Computed values

r2SCAN with HSE06 band edges run on C-type scandium oxide, cobalt interstitial (remark: a lower state may be missing; less sure for a partly filled d or f shell; the host's gap may be too narrow) finished: transition level above valence band (+3/+2) = 1.55 eV, transition level below conduction band (+3/+2) = 4.14 eV, transition level above valence band (+2/+1) = 2.38 eV, transition level below conduction band (+2/+1) = 3.31 eV, transition level above valence band (+1/-1) = 4.87 eV, transition level below conduction band (+1/-1) = 0.83 eV
G₀W₀@r2SCAN + r2SCAN relaxation energies run on ferroelectric lithium niobate, bismuth-on-lithium substitution (remark: spin-orbit coupling matters here, and is left out; an unsure finite-size correction; the host's gap is unsure; not converged with the cell's size; not checked against measurements) finished: transition level above valence band (+4/+2) = 1.87 eV
G₀W₀@r2SCAN + r2SCAN relaxation energies run on LiNbO3-type lithium tantalate, palladium-on-tantalum substitution (remark: less sure for a partly filled d or f shell; a charge may not be stable; an unsure finite-size correction; the host's gap is unsure; a doubtful quasiparticle; not converged with the cell's size; not checked against measurements) finished: transition level above valence band (-4/-5) = 5.81 eV
DD-r2SCAN run on boron nitride [F-43m, no. 216], cobalt-on-boron substitution, total magnetization (μB): 1 for q = +1, 2 for q = 0 finished: transition level above valence band (+1/0) = 1.24 eV, transition level below conduction band (+1/0) = 5.44 eV